First-principles data

We ran r2SCAN on Tl₃ScP₂O₈ (space group #164) and found that its main component Vzz of the EFG tensor at Sc is 1.21 ×10²¹ V/m², its asymmetry parameter of the electric field gradient at Sc is 0.00, its unsigned quadrupole coupling constant (QCC) of Sc is 6.45 MHz, its frequency of the uppermost Sc NQR line is 1.38 MHz, its main component Vzz of the EFG tensor at P is -1.78 ×10²¹ V/m² and its asymmetry parameter of the electric field gradient at P is 0.00.
When CaY2Si2 (space group P4/mbm) is calculated with r2SCAN, the main component Vzz of the EFG tensor at Ca is 0.66 ×10²¹ V/m², the asymmetry parameter of the electric field gradient at Ca is 0.00, the unsigned quadrupole coupling constant (QCC) of Ca is 0.651 MHz, the frequency of the uppermost Ca NQR line is 0.139 MHz, the main component Vzz of the EFG tensor at Y is 3.43 ×10²¹ V/m² and the asymmetry parameter of the electric field gradient at Y is 0.62.